When CsNaMoO4·2H2O (P212121) is calculated with r²SCAN, the r²SCAN bandgap excluding SOC is 5.11 eV. We ran r²SCAN on cubic Ca6PdO8 (No. 225) and found that its r²SCAN bandgap excluding SOC is 1.90 eV.